Calculations on orthorhombic RbCu2TaTe4 in Pma2 with r2SCAN yield a B_0 of 16 GPa.
With r2SCAN, we obtain for hexagonal KNaLiAs in P6_3mc a B_0 of 17 GPa.